[DFT (r2SCAN)] tetragonal Sr₂MgMoO₆: percent change of axes for 1 percent of volume (a) = 0.35, percent change of axes for 1 percent of volume (c) = 0.30
[r2SCAN+U] Ba₇Fe(BO₃)₆ (space group R3̄): percent change of axes for 1 percent of volume (a) = 0.43, percent change of axes for 1 percent of volume (c) = 0.13
[DFT (r2SCAN)] Ni₃PdSi₄ (space group P2₁/m): percent change of axes for 1 percent of volume (a) = 0.30, percent change of axes for 1 percent of volume (b) = 0.33, percent change of axes for 1 percent of volume (c) = 0.38
[DFT (r2SCAN)] AgZnPO4 (space group P21/c): percent change of axes for 1 percent of volume (a) = 0.55, percent change of axes for 1 percent of volume (b) = 0.26, percent change of axes for 1 percent of volume (c) = 0.36
[r2SCAN+rVV10] AuPS₄ (space group P1̄): percent change of axes for 1 percent of volume (a) = 0.30, percent change of axes for 1 percent of volume (b) = 0.30, percent change of axes for 1 percent of volume (c) = 0.52
[DFT (r2SCAN)] LaZn₅ (space group P6/mmm): percent change of axes for 1 percent of volume (a) = 0.37, percent change of axes for 1 percent of volume (c) = 0.27
[DFT (r2SCAN)] Ni₂ZrSb (space group P6₃/mmc): percent change of axes for 1 percent of volume (a) = 0.26, percent change of axes for 1 percent of volume (c) = 0.48
[r2SCAN+rVV10] Mg₂CdZn₂Se₅ (space group Imm2): percent change of axes for 1 percent of volume (a) = 0.36, percent change of axes for 1 percent of volume (b) = 0.35, percent change of axes for 1 percent of volume (c) = 0.29
[DFT (r2SCAN)] TbNi₄Si (space group Cmmm): percent change of axes for 1 percent of volume (a) = 0.41, percent change of axes for 1 percent of volume (b) = 0.34, percent change of axes for 1 percent of volume (c) = 0.24
[r2SCAN+rVV10] ordered Cs₀.₅Li₀.₅Cl (space group P4/nmm): percent change of axes for 1 percent of volume (a) = 0.29, percent change of axes for 1 percent of volume (c) = 0.41
[DFT (r2SCAN)] BaZn₂Si₂ (space group I4/mmm): percent change of axes for 1 percent of volume (a) = 0.35, percent change of axes for 1 percent of volume (c) = 0.31
[DFT (r2SCAN)] Sr7Zr(BO3)6 (space group R-3): percent change of axes for 1 percent of volume (a) = 0.36, percent change of axes for 1 percent of volume (c) = 0.28
[r2SCAN+rVV10] AgCdInS₃ (space group Cm): percent change of axes for 1 percent of volume (a) = 0.30, percent change of axes for 1 percent of volume (b) = 0.36, percent change of axes for 1 percent of volume (c) = 0.33
[DFT (r2SCAN)] Ba₇In₃O₂ (space group Cmmm): percent change of axes for 1 percent of volume (a) = 0.30, percent change of axes for 1 percent of volume (b) = 0.37, percent change of axes for 1 percent of volume (c) = 0.32
[DFT (r2SCAN)] 5H-CaAlSi (space group P-6m2) (remark: In frozen waves, with the same functional and other k-points, the mode nearest to the one at 17 cm⁻¹ lies at 39, so that frequency is doubtful): percent change of axes for 1 percent of volume (a) = 0.16, percent change of axes for 1 percent of volume (c) = 0.68
[DFT (r2SCAN)] CoP (space group Pnma): percent change of axes for 1 percent of volume (a) = 0.31, percent change of axes for 1 percent of volume (b) = 0.33, percent change of axes for 1 percent of volume (c) = 0.36
[DFT (r2SCAN)] Pt₂NiGe (space group I4/mcm): percent change of axes for 1 percent of volume (a) = 0.31, percent change of axes for 1 percent of volume (c) = 0.37
[DFT (r2SCAN)] B11 TiCu: percent change of axes for 1 percent of volume (a) = 0.35, percent change of axes for 1 percent of volume (c) = 0.31
[DFT (r2SCAN)] BaSi2O5 (space group Pnma): percent change of axes for 1 percent of volume (a) = 0.26, percent change of axes for 1 percent of volume (b) = 0.26, percent change of axes for 1 percent of volume (c) = 0.47
[r2SCAN+U] Cr₃BO₆ (space group Pnma): percent change of axes for 1 percent of volume (a) = 0.37, percent change of axes for 1 percent of volume (b) = 0.33, percent change of axes for 1 percent of volume (c) = 0.29
[DFT (r2SCAN)] Be₂Si₂AsP₃ (space group C2): percent change of axes for 1 percent of volume (a) = 0.33, percent change of axes for 1 percent of volume (b) = 0.33, percent change of axes for 1 percent of volume (c) = 0.34
[DFT (r2SCAN)] Ca₄IrO₆ (space group R3̄c): percent change of axes for 1 percent of volume (a) = 0.39, percent change of axes for 1 percent of volume (c) = 0.22
[DFT (r2SCAN)] open-framework Si (Si24): percent change of axes for 1 percent of volume (a) = 0.35, percent change of axes for 1 percent of volume (b) = 0.26, percent change of axes for 1 percent of volume (c) = 0.39
[r2SCAN+U] FeAl(BO₃)₂ (space group R3̄): percent change of axes for 1 percent of volume (a) = 0.24, percent change of axes for 1 percent of volume (c) = 0.51